First-principles data

* Y2Ni3P4 in P-4m2: LAK density of states within about 0.2 eV of the Fermi level 0.301 states/eV per atom
* Zr-In-Al compound Zr2InAl in P4/mmm, no. 123: DFT (r2SCAN) density of states within about 0.2 eV of the Fermi level 0.662 states/eV per atom, mean Fermi velocity 4.240 10⁵ m/s, Drude plasma energy (mean over directions) 4.512 eV, Drude plasma energy (in the basal plane) 5.183 eV, Drude plasma energy (along c) 2.709 eV, resistivity times mean free path, ρλ (mean over directions) 12.87 10⁻¹⁶ Ω m²